First-principles data

monoclinic zirconia (space group P2_1/c, monoclinic), complex of a strontium-on-zirconium substitution and a fluorine-on-oxygen substitution, charge 0, spin 1/2, on the O site with 3 Zr at a mean 2.09 Å, about C1 symmetry, nucleus: Zr with 7 O at 2.04 to 2.31 Å, 3.94 Å from the atom with the most spin / r²SCAN on HSE06 geometries (remark: this charge is never the stable one) / net spin on the atom (in its Voronoi cell): 0.006 electrons
gaseous AuMe(CO), name: carbonyl(methyl)gold / G0W0@ωB97X-D3(BJ)//ωB97X-D3(BJ) (remark: not checked against measurements) / binding energy of occupied level 1 (counted from the highest, with levels of like energy grouped): 9.5 eV / binding energy of occupied level 2 (counted from the highest, with levels of like energy grouped): 11.4 eV / binding energy of occupied level 3 (counted from the highest, with levels of like energy grouped): 11.4 eV / binding energy of occupied level 4 (counted from the highest, with levels of like energy grouped): 13.7 eV / binding energy of occupied level 5 (counted from the highest, with levels of like energy grouped): 17.5 eV / binding energy of occupied level 6 (counted from the highest, with levels of like energy grouped): 20.4 eV
InAlP2 (space group P-4m2), Ge on P's site / DD-RSH-CAM (remark: this method missed its lab check on levels) / emission width at 300 K (electron capture at charge 0): 0.31 eV
amorphous oxide of In and Ga in the atomic ratio 1:2, O atom (bonded to 1 In and 2 Ga; 2.77 Å from the defect) at an O vacancy holding one H (charge +1; as H on metal; the missing O was bonded to 1 In and 2 Ga; nearest metals Ga at 1.7 Å, In at 2.2 Å, Ga at 2.4 Å, In at 3.2 Å and Ga at 3.6 Å) / HSE06 on r²SCAN geometries (remark: such values missed their lab check; a learned potential made the glass) / quadrupole coupling C_Q of ¹⁷O: 5.57 MHz
the gas-phase protolysis CrO2Cl2 + (CH3)2NNH2 → CrO2(CH3N(CH3)NH)Cl + HCl / PW6B95-D3(BJ)//ωB97X-D3(BJ) (remark: the same calculation in ωB97M-V missed its lab check on transition metals' reaction enthalpies) / reaction enthalpy at 298 K: -38.8 kJ/mol
rutile SnO2 (space group P42/mnm), Nb on Sn's site next to a vacancy of Sn, charge -2, spin 1/2, about C1 symmetry, nucleus: O with 3 Sn at 2.07 to 2.08 Å, 2.62 Å from the atom with the most spin / HSE06 hybrid DFT / principal ¹⁷O hyperfine value (smallest in size): -0.78 MHz / principal ¹⁷O hyperfine value (middle in size): -1.50 MHz / principal ¹⁷O hyperfine value (largest in size): -37.0 MHz / core-polarization part of the isotropic ¹⁷O hyperfine coupling: 9.75 MHz
isolated Sr atom on substrate-free 1T-TiS2 single layer with a cross-layer S vacancy pair on nearest-neighbour top and bottom sites / HSE06+rVV10 on r²SCAN+rVV10 geometries (remark: not checked against measurements; the empty opening is metastable) / barrier to pass through the sheet from where it lands: 1.78 eV
La2Si2O7 (amorphous), one H2 molecule, at one cell's bottleneck, in a ring of 3 La, 2 Si and 5 O atoms, centred 1.97 Å from the nearest atom of the undisturbed glass, closest contact H to O 1.99 Å / r²SCAN on r²SCAN+rVV10 geometries (remark: not checked against measurements; a learned potential made the glass; bonds of the glass change; the barrier is only a lower bound for its path; a lower path may be missing) / barrier to permeation (highest point of the easiest path through the glass, relative to the free gas): 0.97 eV / barrier to diffusion (highest point of the easiest path through the glass, relative to the lowest site): 1.10 eV
reaction SiHCl3* → SiHCl2* + Cl* on Si-terminated PtSi(011) (axes b < a < c) precovered with 5.1 F per nm², surface cell area 1.58 nm² / RPBE//rev-vdW-DF2 (remark: the surface itself rearranges; the layer rearranges into a higher form than its reference, and a lower one may exist) / reverse activation barrier from the separately adsorbed products: 1.72 eV
MgAl2O4 spinel (space group Fd-3m), Ca on Al's site / HSE06 hybrid DFT (remark: a lower state may be missing; not checked against measurements) / zero phonon line (electron capture at charge 0): 6.37 eV / relaxation energy (electron capture at charge 0): 1.11 eV / mean phonon energy (electron capture at charge 0): 75 meV / lower bound on the Huang Rhys factor (electron capture at charge 0): 14.7 / classical barrier to nonradiative capture (electron capture at charge 0): 6.24 eV / emission peak if radiative (electron capture at charge 0): 5.26 eV
wurtzite zinc oxide (space group P6_3mc, hexagonal), platinum-on-zinc substitution, net magnetization 2 μB (q = +2), 1 μB (q = +1) / r2SCAN meta-GGA (remark: the spin is unsure; the carrier changes its orbital on the way; from an extrapolated curve; such barriers missed their lab check, and real ones can be far lower) / Marcus capture barrier (hole capture at charge +1): 0.17 eV
α-alumina, complex of interstitial copper and a magnesium-on-aluminum substitution, charge -1, spin 1/2, about C3 symmetry, nucleus: O with 4 Al at 1.81 to 2.00 Å, 4.38 Å from the atom with the most spin, mean of 3 alike / PBEsol on HSE06 geometries (remark: this charge is never the stable one) / isotropic ¹⁷O hyperfine coupling a: -18.9 MHz / axial ¹⁷O hyperfine coupling b (A∥ = a + 2b): -0.61 MHz / net spin on the atom (in its Voronoi cell): 0.006 electrons
w-aluminum nitride, complex of a scandium-on-aluminum substitution and a lithium-on-aluminum substitution, charge 0, spin 1, about Cs symmetry, nucleus: Al with 4 N at 1.87 to 1.91 Å, 1.91 Å from the atom with the most spin, mean of 2 alike / r²SCAN on HSE06 geometries (remark: the isotropic part lacks core polarization) / isotropic ²⁷Al hyperfine coupling a: -11.3 MHz / axial ²⁷Al hyperfine coupling b (A∥ = a + 2b): 0.72 MHz
In-Ga-Zn oxide (amorphous, 1:1:4 metal atomic ratio), In atom (neighbours O at 2.03, 2.15, 2.19 and 2.25 Å; H at 1.78 Å; nearest metal Zn at 3.00 Å; 1.78 Å from the defect) at an O vacancy holding two H (charge 0; as two H on metals; the missing O was bonded to 1 In, 1 Ga and 2 Zn; nearest metals Ga at 1.8 Å, Zn at 2.1 Å, In at 2.4 Å, Zn at 2.6 Å and Ga at 3.3 Å) / LAK ΔSCF on r²SCAN geometries (remark: not checked against measurements; a learned potential made the glass) / core-level In 3d binding-energy shift (relative to its element's mean in the defect-free film): 0.12 eV
second intermediate in the aqueous cleavage of the Si-Si bond of Si(NH2)3-SiH3 (a cluster model of silicon-rich nitride) by water, 3 further explicit waters, in pure water, associative path; at this point: with the bond broken and a new group on the center / ωB97M-V/SMD//B3LYP-D4 / intrinsic atomic orbital charge on the central Si: 1.83 e / intrinsic atomic orbital charge on the leaving Si: -0.23 e / Si-O Wiberg bond order (new bond): 0.78
near-interface Ge vacancy in SiO2/Ge(001), 0.8 Å into the Ge from interface 1, at a site bonded to 2 Ge + 2 O / HSE06 hybrid DFT (remark: one site in one model; the carrier is trapped on other atoms nearby) / net spin moment (charge state -1): 1 μB / shortest distance across the vacancy, O-Ge (charge state -1): 1.79 Å / largest Hirshfeld spin of one atom, on Ge (charge state -1): 0.45 μB
reaction Al(CH3CH(CH2)CH3)3* → Al(CH3CH(CH2)CH3)2* + CH3CH(CH2)CH3* on Al-terminated θ-CuAl2(001) / harmonic transition-state theory on optB88-vdW//rev-vdW-DF2 (remark: the same calculation in rev-vdW-DF2 missed its lab check on barriers; no saddle, as the path falls straight to the products) / log10 of the forward rate constant in s⁻¹ (200 °C): 8.6 / log10 of the forward rate constant in s⁻¹ (300 °C): 9.2 / log10 of the forward rate constant in s⁻¹ (400 °C): 9.6 / log10 of the backward rate constant in s⁻¹ (300 °C, per site at unit coverages): 5.8
adsorbed CH3CH2I → adsorbed CH2CH2I + adsorbed H on Ru(0001) bearing 1.9 adsorbed chd per nm², 1.59 nm² cell, chd: 1,3-cyclohexadiene / rev-vdW-DF2 (remark: this method missed its lab check on clean surfaces' barriers; any barrier to entering the layer is left out; only an estimate, as no saddle converged; a reactant or product has no intact minimum; further bonds break past the saddle) / energy of the transition state relative to the gas-phase reactant: -0.28 eV
Zr at an Ru site in a-Ru50Ta50, site-averaged / RPBE on r²SCAN geometries (remark: not checked against measurements; a learned potential made the glass; some hops differ from the host atom's; only 1 site gave a value; sites were chosen for an easy hop of the host's atom) / binding energy to a neighbouring Ru vacancy (positive if they attract): 0.17 eV
Sc/Cl co-substituted polar orthorhombic Hf0.5Zr0.5O2, Sc at 6.25% of the cation sublattice and Cl at 3.12% of the anion sublattice, stress-free, Hf15Zr15Sc2O62Cl2 SQS supercell, one configuration / r²SCAN+rVV10 / volume per cation site: 33.99 Å³ / mean polar displacement of the anions from their fluorite sites: 0.298 Å
tetragonal TaP (tantalum phosphide) (space group I4_1md, tetragonal), freestanding [100]-oriented nanowire, 2.05 nm in diameter,, wire stoichiometry Ta35P35, 70 atoms in the 1D unit cell / RPBE on rescaled r²SCAN geometries (remark: this method missed its lab check on elements' work functions; partly reconstructed from the ideal cut) / work function: 3.97 eV
GaSb (F-43m) with Si replacing 3.12% of the Ga atoms (5.5×10²⁰ cm⁻³), non-SOC calculation, ordered array of charge-neutral dopants, undoped r2SCAN+rVV10 cell parameters / r2SCAN meta-GGA (remark: not checked against measurements) / number of free electrons per dopant: 1
β-Si3N4(0001) with NH2 and NH coverages of 6.0 and 6.0 nm⁻², etch step (*N)2(*NH)Si(CH3) + HF(g) → (*N)2(*NH)SiF + CH4(g) (HF replacing CH3), 1.50 nm² surface cell / HSE06-D3(BJ)//r²SCAN+rVV10 with a CCSD(T) cluster correction (remark: r2SCAN+rVV10 missed its lab check on barriers; a higher saddle may lie on the way) / activation barrier (from the adsorbed state): 2.49 eV / transition-state energy (relative to the separated reactants): 1.78 eV / reverse barrier (from the adsorbed products): 3.69 eV
TaN (space group P-6m2), K on Ta's site / RPBE on r²SCAN geometries (remark: not checked against measurements; a structure wasn't relaxed in its final electronic state) / solution energy (against bulk K and bulk Ta): 6.96 eV
OsAl (space group Pm-3m), Ga migration by the vacancy mechanism, on Os's site, paired with a vacancy of Os / optB86b-vdW on r²SCAN geometries (remark: the same calculation in r2SCAN missed its lab check; an upper bound) / activation energy of diffusion at a fixed vacancy concentration: 2.71 eV
ZrF4 (β polymorph), (100) surface, reaction Zr(OH)3* + F* + H2O(g) → Zr(OH)4* + HF(g) at a top Zr atom (originally bonded to 6 F), 1.54 nm² surface cell / rev-vdW-DF2//r²SCAN+rVV10 (remark: not checked against measurements) / reaction energy of the ligand's uptake: 0.45 eV
the aqueous oxidation of the Ge-Si bond of Ge(SiH3)F2-SiH3 (a cluster model of SiGe) by HO2⁻, 3 further explicit waters, etchant at 1 mol/L, multistep oxidation / ωB97M-V/SMD//B3LYP-D4 (remark: this method missed its lab check) / Gibbs energy of the reactant complex relative to the separated reactants (25 °C): 6.7 kJ/mol / Gibbs energy of the first intermediate relative to the separated reactants (adduct, 25 °C): 4.0 kJ/mol / Gibbs energy of the second transition state relative to the separated reactants (Si-O forms and Ge-O breaks, 25 °C): 8.6 kJ/mol / Gibbs energy of the second intermediate relative to the separated reactants (with the bond whole, 25 °C): -4.6 kJ/mol / Gibbs energy of the third intermediate relative to the separated reactants (with the bond broken and nothing in its place, 25 °C): -54.2 kJ/mol / Gibbs energy of the fourth transition state relative to the separated reactants (Ge-O forms and O-O breaks, 25 °C): -7.5 kJ/mol
amorphous oxide of Ga and Zn in the atomic ratio 1:5, 18 O atoms (those within 4 Å of the defect) at an O vacancy with one H 2.3 Å away (charge -1; as H on metal; the missing O was bonded to 2 Ga and 1 Zn; the metals nearest to the vacant site are Ga at 1.6 Å, Ga at 1.8 Å, Zn at 2.5 Å, Zn at 2.9 Å and Zn at 3.3 Å) / r2SCAN meta-GGA (remark: not checked against measurements; a learned potential made the glass; metals trap two of the electrons, and in HSE06 such forms are almost never as stable as charge +1; without the cell's charged background, about 0.2 eV higher per unit of positive charge) / mean initial-state O 1s binding-energy shift (relative to the same atoms without the defect): -0.10 eV
cubic CoAl (cobalt aluminide) (space group Pm-3m, cubic), freestanding [111]-oriented nanowire, 1.47 nm in diameter,, wire stoichiometry Al37Co37, 74 atoms in the 1D unit cell / RPBE on rescaled PBEsol geometries (remark: functionals differ widely on its moments) / density of states at the Fermi level: 0.746 states/(eV atom)
bare GaN(10-10), band of the antisymmetric Ga-N stretch of N bonded to three Ga and Si (the higher in wavenumber of 2 such; one mode per cell) at the reacting site after the step SiMe3(NMe2) → SiMe3* + NMe2*, cell area 1.0 nm² / rev-vdW-DF2 (remark: not checked against measurements; the product may have lower forms) / infrared intensity (per cell, field normal to the surface): 0.0 km/mol
reaction Ni(tmeda)Cl2* → NiCl2* + tmeda* on Ni/Si-terminated NiSi(111) precovered with 5.2 Cl per nm², 1.54 nm² cell, tmeda: tetramethylethylenediamine / harmonic transition-state theory on optB88-vdW//rev-vdW-DF2 (remark: the same calculation in rev-vdW-DF2 missed its lab check on clean surfaces' barriers; the layer rearranges into a higher form than its reference, and a lower one may exist; the search may have missed a lower arrangement of the layer; the path may rise further; any barrier to entering the layer is left out; only an estimate, as no saddle converged; may be too fast, as any rise to the separated fragments isn't counted) / log10 of the reaction probability per collision from the gas (300 °C, if the layer doesn't block it): 0.0
the gas-phase protolysis WHCl4 + H2 → WH2Cl3 + HCl / PBE0-D3(BJ)//ωB97X-D3(BJ) (ωB97X-V for some structures) (remark: the same calculation in ωB97M-V missed its lab check on activation energies; strong spin-orbit coupling is left out) / activation enthalpy at 298 K (from separated reactants, doublet path): 78.1 kJ/mol